With PBEsol on r²SCAN geometries, we obtain for Re diffusion by exchange with a vacancy in molybdenum hemicarbide in Pbcn (on the Mo site, paired with a V_Mo, axes a < c < b, rich limits from the pure elements or spontaneous vacancy formation, competing phases ignored) (remark: the same calculation in r2SCAN missed its lab check; diffusion in real samples may be far faster) an activation energy of diffusion with equilibrium vacancies, Mo-rich of 5.60 eV and an activation energy of diffusion with equilibrium vacancies, C-rich of 5.30 eV.
With PBE0-D3(BJ)/SMD//B3LYP-D4 with no outer waters, we obtain for the aqueous conversion of [Zn(C5H7O2)2(H2O)2] (octahedral, singlet, ligand bound by 4 carbonyl O) to [Zn(C5H7O2)2(H2O)] (trigonal bipyramidal, singlet, ligand bound by 4 carbonyl O) (balanced by liquid water; ligand, in any protonation state: acetylacetonate) (remark: not checked against measurements) a standard ΔG at 25 °C of -6.9 kJ mol⁻¹.
With RPBE//rev-vdW-DF2, we obtain for the reaction TaCl5* → TaCl4* + Cl* on Al-terminated Al3Ta(110) precovered with 5.0 C2H5 per nm² (1.4 nm² cell) (remark: the layer rearranges into a higher form than its reference, and a lower one may exist; no saddle was found on the path) an apparent barrier along the proposed path, referenced to the gas-phase reactant of 1.42 eV.
With HSE06-D3//r²SCAN+rVV10, we obtain for SiMe3Cl adsorbed on a free monolayer of MoSe2 (coverage 0.66 × 10¹⁴ cm⁻², molecular state) (remark: not checked against measurements) an E_ads (negative for stable adsorption) of -0.59 eV.
With r²SCAN ΔSCF on r²SCAN+rVV10 geometries, we obtain for an O atom (bonded to 2 H, and to Hf of the surface; donating an H bond to O) of intact adsorbed H2O on aminated monoclinic HfO2(001), with 3.8 bridging NH2 and 3.8 bridging OH per nm² (coverage 0.95 per nm²) (remark: not checked against measurements; the surface is metastable, as it has a lower form; at best metastable, as a reacted form is lower) an O 1s binding energy shift relative to O bonded to 2 H in gas-phase H₂O of -1.27 eV, an initial-state contribution to the oxygen 1s chemical shift from oxygen with 2 bonded hydrogen neighbours in H₂O vapour of 1.09 eV and a final-state contribution to the O 1s core-level shift relative to O bonded to 2 H in gas-phase H₂O of -2.36 eV.
With rev-vdW-DF2, we obtain for AbC AcB-stacked ZrSSe on HfSe₂, with ZrSSe ordered S-Zr-Se from the bottom (stacking order: bottom → top, anions: uppercase, in-plane lattices: strained to match) (remark: not checked against measurements; sensitive to the choice of valence shells) an interlayer distance between facing atomic planes of 3.054 Å.
Calculations on the reaction AlI3* → AlI2* + I* on Al-terminated θ-CuAl2(001) precovered with 2.2 dmap per nm² (1.83 nm² cell, dmap: 1-dimethylamino-2-propoxide) with optB88-vdW//rev-vdW-DF2 (remark: the same calculation in rev-vdW-DF2 missed its lab check on clean surfaces' barriers; the surface itself rearranges) yield an activation energy from the adsorbed reactant of 0.18 eV.
With one-shot HSE06 on r²SCAN+rVV10 orbitals and geometries, we obtain for a freestanding ZrO₂ membrane with (001) faces and 6 cation layers, derived from the polar oIII polymorph (Pca2_1) (polar c axis, 1×2 cell, 2 OH⁻ on the P+ face, 2 H⁺ on the P− face and 1 Sn_Zr per 53 Å², Sn in the P+ surface cation layer) (remark: not checked against measurements; sensitive to the arrangement of H; the k-mesh can miss a band edge) an ionization energy (IE) of the surface toward which the polarization points of 7.58 eV, an ionization energy (IE) at the face with negative polarization charge of 6.66 eV, an EA of the positively polarized surface of 3.08 eV, an E_vac − E_CBM at the negative polar face of 2.16 eV and a calculated E_g (counting any surface states) of 4.50 eV.
With TASK on r²SCAN geometries, we obtain for ZnS in the cubic F-43m structure with 6.25% of the Zn atoms replaced by Al (1.6×10²¹ cm⁻³) (periodic neutral impurities, r2SCAN lattice of the undoped host, spin-orbit coupling neglected) (remark: the same calculation in HSE06 missed its lab check) a calculated Δ(E_C − E_V) of the pristine host with the same density n of jellium-compensated electrons of -0.097 eV.
Calculations on an interstitial Cr atom in calcium difluoride in Fm-3m (lowest-energy state along the hop path) with DFT-HSE06 (remark: depends on the cell's size; the supercell may bias an open shell's anisotropy; not checked against measurements) yield an elastic dipole P at charge +1, Fermi level at the valence band maximum, with P_ij = P δ_ij (positive for expansion of the host) of 7.3 eV.
Calculations on solid Mn(C14H23)2 (C14H23 has SMILES CC(C)c1cc(C(C)C)c(C(C)C)[cH-]1) (molecular solid, space group: P-1, formula units per primitive cell: 1) with PBE0-D4//rev-vdW-DF2 (remark: the same calculation in rev-vdW-DF2 missed its lab check on differences between like compounds; melting and decomposition are ignored; this method overstates metal-organics' vapor pressures, on average over tenfold) yield a log₁₀(P_sat/Pa) at 25 °C of -1.8, a log₁₀(P_sat/Pa) at 150 °C of 4.1, a log₁₀(P_sat/Pa) at 200 °C of 5.5, a log₁₀(P_sat/Pa) at 250 °C of 6.7 and a sublimation temperature at 1 Torr vapor pressure of 372 K.
Calculations on an O atom (bonded to N, and to Ga of the surface) of intact adsorbed N2O on clean GaN(10-10) (areal coverage of 1.01 per square nanometer) with r²SCAN ΔSCF on r²SCAN+rVV10 geometries (remark: not checked against measurements) yield an O 1s binding energy minus that of O bonded to N in gaseous N₂O of -5.41 eV, an initial-state contribution to the O 1s core-level shift relative to O bonded to N in gas-phase N₂O of -2.18 eV and a final-state component ΔE_final of the O 1s shift from O bonded to N in N₂O gas of -3.23 eV.